DFT results

Compound & Symmetry & Method & Result \\
\hline
lanthanum iridium silicide La$_{2}$Ir$_{3}$Si & R$\bar{3}$m, #166 & DFT-r2SCAN & ε″ (interband, 0.5 eV) 63; ε″ (interband, 0.75 eV) 48; ε″ (interband, 1 eV) 36; ε″ (interband, 1.25 eV) 27; ε″ (interband, 1.5 eV) 28; ε″ (interband, 2 eV) 21 \\
beta-lithium ammonium sulfate & Pna2$_{1}$, #33 & r2SCAN shifted to the HSE06 gap & direct absorption onset at α = 1 μm⁻¹ 8.55 eV; calculated absorption onset relative to the band gap 1.38 eV; direct absorption onset at α = 10 μm⁻¹ 9.31 eV; direct-transition absorption coefficient α(589 nm) 0.00 per μm; ideal solar cell efficiency η (thickness L = 0.5 μm, direct absorption) 0.0 % \\